{"formula": "Mo2Si3C5", "sg": "R3m", "case": "-1% uniaxial strain along [0001]", "xc": "DFT-HSE06", "volume per atom [Å^3/atom]": 11.2}